WC predicts that trigonal Sn3STe2 (space group P-3m1) has an elastic stiffness coefficient c44 of 51.42 GPa, a Hill-averaged Poisson ratio of 0.254, a polycrystalline P-wave velocity of 3.909 km s⁻¹, a polycrystalline shear wave velocity of 2.246 km s⁻¹ and a Debye temperature from elastic constants of 241.8 K.